- CrTiVW (space group F-43m): r2SCAN absorptive part of the interband relative permittivity at 0.5 eV 110, absorptive part of the interband relative permittivity at 0.75 eV 68, absorptive part of the interband relative permittivity at 1 eV 49, absorptive part of the interband relative permittivity at 1.25 eV 27, absorptive part of the interband relative permittivity at 1.5 eV 21, absorptive part of the interband relative permittivity at 2 eV 23
- La6CoPdPt2 (space group R3): r2SCAN absorptive part of the interband relative permittivity at 0.5 eV 70, absorptive part of the interband relative permittivity at 0.75 eV 47, absorptive part of the interband relative permittivity at 1 eV 38, absorptive part of the interband relative permittivity at 1.25 eV 27, absorptive part of the interband relative permittivity at 1.5 eV 23, absorptive part of the interband relative permittivity at 2 eV 17
- AgGaSe4Zn2 (space group Pm): r2SCAN absorptive part of the interband relative permittivity at 0.5 eV 0.89, absorptive part of the interband relative permittivity at 0.75 eV 0.71, absorptive part of the interband relative permittivity at 1 eV 0.64, absorptive part of the interband relative permittivity at 1.25 eV 0.76, absorptive part of the interband relative permittivity at 1.5 eV 0.78, absorptive part of the interband relative permittivity at 2 eV 0.85
- AlHf2Mn2 (space group P4/mbm): r2SCAN absorptive part of the interband relative permittivity at 0.5 eV 50, absorptive part of the interband relative permittivity at 0.75 eV 46, absorptive part of the interband relative permittivity at 1 eV 30, absorptive part of the interband relative permittivity at 1.25 eV 27, absorptive part of the interband relative permittivity at 1.5 eV 30, absorptive part of the interband relative permittivity at 2 eV 23
- Pt2TiZn2 (space group C2/m): r2SCAN absorptive part of the interband relative permittivity at 0.5 eV 33, absorptive part of the interband relative permittivity at 0.75 eV 30, absorptive part of the interband relative permittivity at 1 eV 27, absorptive part of the interband relative permittivity at 1.25 eV 32, absorptive part of the interband relative permittivity at 1.5 eV 32, absorptive part of the interband relative permittivity at 2 eV 25
- AuInPr (space group P-62m): r2SCAN absorptive part of the interband relative permittivity at 3 eV 16, absorptive part of the interband relative permittivity at 5 eV 6.6
- ordered Na0.5Li2.5Sn2 (space group R3m): r2SCAN absorptive part of the interband relative permittivity at 3 eV 21, absorptive part of the interband relative permittivity at 5 eV 4.6
- InMnNi4 (space group F-43m): r2SCAN absorptive part of the interband relative permittivity at 3 eV 8.7, absorptive part of the interband relative permittivity at 5 eV 7.0
- GeLa8Sb3Te4 (space group R-3m): r2SCAN+rVV10 absorptive part of the interband relative permittivity at 3 eV 8.2, absorptive part of the interband relative permittivity at 5 eV 9.3
- NPtSr4 (space group C2/c): r2SCAN absorptive part of the interband relative permittivity at 3 eV 4.7, absorptive part of the interband relative permittivity at 5 eV 3.4
- CCrGaSc2 (space group P4/mmm): r2SCAN absorptive part of the interband relative permittivity at 0.5 eV 14, absorptive part of the interband relative permittivity at 0.75 eV 15, absorptive part of the interband relative permittivity at 1 eV 21, absorptive part of the interband relative permittivity at 1.25 eV 14, absorptive part of the interband relative permittivity at 1.5 eV 12, absorptive part of the interband relative permittivity at 2 eV 16
- Ag2Ca6Sr (space group C2/m): r2SCAN absorptive part of the interband relative permittivity at 0.5 eV 81, absorptive part of the interband relative permittivity at 0.75 eV 39, absorptive part of the interband relative permittivity at 1 eV 21, absorptive part of the interband relative permittivity at 1.25 eV 13, absorptive part of the interband relative permittivity at 1.5 eV 8.6, absorptive part of the interband relative permittivity at 2 eV 4.4
- Sc2Au4ZnAl (space group R-3m): r2SCAN absorptive part of the interband relative permittivity at 3 eV 10, absorptive part of the interband relative permittivity at 5 eV 9.1
- CuIrRuSi (space group F-43m): r2SCAN absorptive part of the interband relative permittivity at 3 eV 13, absorptive part of the interband relative permittivity at 5 eV 8.9
- CLa6OSn2 (space group Fm-3m): r2SCAN absorptive part of the interband relative permittivity at 0.5 eV 22, absorptive part of the interband relative permittivity at 0.75 eV 22, absorptive part of the interband relative permittivity at 1 eV 22, absorptive part of the interband relative permittivity at 1.25 eV 15, absorptive part of the interband relative permittivity at 1.5 eV 7.6, absorptive part of the interband relative permittivity at 2 eV 15
- Co2Ga3Ir (space group P4/mmm): r2SCAN absorptive part of the interband relative permittivity at 0.5 eV 34, absorptive part of the interband relative permittivity at 0.75 eV 31, absorptive part of the interband relative permittivity at 1 eV 21, absorptive part of the interband relative permittivity at 1.25 eV 18, absorptive part of the interband relative permittivity at 1.5 eV 18, absorptive part of the interband relative permittivity at 2 eV 17